Within PET-MAD-S 1.6 (machine-learned potential), hexagonal Nb4B2SnGe in P-6m2, no. 187 is found to have a Hill-averaged shear modulus G_H of 109.7 GPa, a Hill-averaged Young's modulus of 267.5 GPa, a C11 of 276.8 GPa, a C12 of 74.53 GPa, a C13 of 120.0 GPa and a C33 of 244.7 GPa. rhombohedral Al2CO in R-3m, no. 166 was studied in PET-OMat-S (machine-learned potential), where its Hill-averaged shear modulus G_H equals 117.7 GPa, its Hill-averaged Young's modulus equals 290.6 GPa, its C11 equals 352.9 GPa, its C12 equals 106.1 GPa, its C13 equals 85.70 GPa and its C33 equals 382.5 GPa. monoclinic Li2AlIrO4 in P2/m, no. 10 was studied in PET-OMat-S (machine-learned potential), where its Hill-averaged shear modulus G_H equals 66.51 GPa, its Hill-averaged Young's modulus equals 169.4 GPa, its Hill-averaged Poisson ratio equals 0.273, its polycrystalline longitudinal sound velocity equals 5.630 km s⁻¹, its transverse acoustic velocity v_T in polycrystalline form equals 3.145 km s⁻¹ and its Debye temperature from elastic constants equals 498.0 K. tetragonal AgZnAsO4 in I-4, no. 82 was studied in MACE-MPA-0 (machine-learned potential), where its Hill-averaged shear modulus G_H equals 20.14 GPa, its Hill-averaged Young's modulus equals 53.36 GPa, its C11 equals 77.54 GPa, its C12 equals 46.55 GPa, its C13 equals 38.67 GPa and its C33 equals 60.04 GPa. HgF2 in Fm-3m was studied in r2SCAN meta-GGA, where its Hill-averaged shear modulus G_H equals 20.10 GPa, its Hill-averaged Young's modulus equals 56.74 GPa, its C11 equals 158.9 GPa, its C12 equals 81.17 GPa, its C44 equals 12.50 GPa and its highest Γ-point phonon frequency of the simulation cell equals 374.9 cm⁻¹. tetragonal CaMn2Sn2 in I4/mmm, no. 139 was studied in PET-OMat-S (machine-learned potential), where its Hill-averaged shear modulus G_H equals 19.41 GPa, its Hill-averaged Young's modulus equals 49.85 GPa, its Hill-averaged Poisson ratio equals 0.284, its polycrystalline longitudinal sound velocity equals 3.417 km s⁻¹, its transverse acoustic velocity v_T in polycrystalline form equals 1.876 km s⁻¹ and its Debye temperature from elastic constants equals 217.9 K. Within MACE-MPA-0 (machine-learned potential), SrMg4S2O3 in Cm is found to have a Hill-averaged shear modulus G_H of 19.70 GPa, a Hill-averaged Young's modulus of 53.55 GPa, a highest Γ-point phonon frequency of the simulation cell of 508.3 cm⁻¹, a Hill-averaged Poisson ratio of 0.359, a polycrystalline longitudinal sound velocity of 5.385 km s⁻¹ and a transverse acoustic velocity v_T in polycrystalline form of 2.522 km s⁻¹. Within PET-OMat-S (machine-learned potential), monoclinic Au2CdGeS3Te in Cm, no. 8 is found to have a Hill-averaged shear modulus G_H of 8.88 GPa, a Hill-averaged Young's modulus of 23.78 GPa, a highest Γ-point phonon frequency of the simulation cell of 347.4 cm⁻¹, a Hill-averaged Poisson ratio of 0.340, a polycrystalline longitudinal sound velocity of 2.392 km s⁻¹ and a transverse acoustic velocity v_T in polycrystalline form of 1.179 km s⁻¹. Within PET-OMAD-S (machine-learned potential), tetragonal ZrNbAs in P4/nmm, no. 129 (remark: doubtful: the cell is unstable against strain in DFT) is found to have a Hill-averaged shear modulus G_H of 39.61 GPa, a Hill-averaged Young's modulus of 109.1 GPa, a C11 of 182.0 GPa, a C12 of 175.7 GPa, a C13 of 82.41 GPa and a C33 of 283.9 GPa. Within SevenNet-l3i5 (machine-learned potential), orthorhombic V5Pd in Cmmm, no. 65 is found to have a Hill-averaged shear modulus G_H of 39.21 GPa, a Hill-averaged Young's modulus of 109.5 GPa, a Hill-averaged Poisson ratio of 0.396, a polycrystalline longitudinal sound velocity of 5.596 km s⁻¹, a transverse acoustic velocity v_T in polycrystalline form of 2.326 km s⁻¹ and a Debye temperature from elastic constants of 326.7 K. tetragonal Ta2PdRh3Al2 in I4mm, no. 107 was studied in PET-OMAD-S (machine-learned potential), where its Hill-averaged shear modulus G_H equals 99.98 GPa, its Hill-averaged Young's modulus equals 258.4 GPa, its highest Γ-point phonon frequency of the simulation cell equals 355.4 cm⁻¹, its mixing energy relative to TaRh2Al and TaPd2Al in the P4/mmm structure equals -4.689 meV atom⁻¹, its Hill-averaged Poisson ratio equals 0.292 and its polycrystalline longitudinal sound velocity equals 5.330 km s⁻¹. Within DFT (PBEsol), trigonal CsSrTlCl6 in P312, no. 149 is found to have a Hill-averaged shear modulus G_H of 4.03 GPa, a Hill-averaged Young's modulus of 10.87 GPa, a C11 of 22.34 GPa, a C12 of 14.43 GPa and a C13 of 8.85 GPa. Within PET-OMat-S (machine-learned potential), tetragonal K2MnH5 in P4/mmm, no. 123 (remark: not the ground state) is found to have a Hill-averaged shear modulus G_H of 17.32 GPa, a Hill-averaged Young's modulus of 39.48 GPa, a highest Γ-point phonon frequency of the simulation cell of 1518 cm⁻¹, a Hill-averaged Poisson ratio of 0.140, a polycrystalline longitudinal sound velocity of 4.787 km s⁻¹ and a transverse acoustic velocity v_T in polycrystalline form of 3.099 km s⁻¹. monoclinic K3Cu2AgC6 in C2/m, no. 12 was studied in PET-MAD-S 1.6+D3(BJ) (machine-learned potential), where its Hill-averaged shear modulus G_H equals 16.59 GPa, its Hill-averaged Young's modulus equals 42.93 GPa, its highest Γ-point phonon frequency of the simulation cell equals 1974 cm⁻¹, its mixing energy relative to KCuC2 and KAgC2 in the P4/mmm structure equals 1.906 meV atom⁻¹, its Hill-averaged Poisson ratio equals 0.294 and its polycrystalline longitudinal sound velocity equals 4.641 km s⁻¹. Within PET-OMat-S (machine-learned potential), Au2CrInO4 in C2/m (remark: not the ground state) is found to have a Hill-averaged shear modulus G_H of 38.80 GPa, a Hill-averaged Young's modulus of 106.0 GPa, a highest Γ-point phonon frequency of the simulation cell of 636.8 cm⁻¹, a Hill-averaged Poisson ratio of 0.365, a polycrystalline longitudinal sound velocity of 4.436 km s⁻¹ and a transverse acoustic velocity v_T in polycrystalline form of 2.043 km s⁻¹. Within PET-OMat-S (machine-learned potential), trigonal RbIrSe2 in P-3m1, no. 164 is found to have a Hill-averaged shear modulus G_H of 30.81 GPa, a Hill-averaged Young's modulus of 77.65 GPa, a C11 of 115.8 GPa, a C12 of 34.68 GPa, a C13 of 28.16 GPa and a C33 of 80.87 GPa.